Calculated properties

* a-Ga-Zn-O (cation ratio Ga:Zn = 5:1), O atom (bonded to 3 Ga at 1.86 to 1.89 Å), defect-free, quenched sample 3: LAK on r2SCAN geometries (remark: such values missed their lab check; a learned potential made the glass) ¹⁷O NMR quadrupolar coupling parameter C_Q 5.50 MHz